Computed values

compound & case & functional & remark & partial charge of the reacting O atom at the transition state from Bader analysis [e] & partial charge of the reacting H atom at the transition state from Bader analysis [e] & partial charge of the reacting Ru atom at the transition state from Bader analysis [e] & partial charge of the reacting C atom at the transition state from Bader analysis [e] \\
\hline
a-SiO$_2$ (4.1 OH/nm²) & reaction O-H* + Ru(C6H6)(chd) → O-Ru(C6H6)(chd·H)* (Ru(C6H6)(chd) = (benzene)(1,3-cyclohexadiene)ruthenium) at a full inhibitor layer of acetic acid (bound by AcOH + OH* → C2H3O2* + H2O; 3.4 per nm²), 1.45 nm² of surface per supercell & r2SCAN+rVV10 & a spectator ligand has slipped on or left its metal; one patch of a glass that a learned potential made; the slab has a lower form & -1.43 & 0.23 & 0.66 & -0.08 \\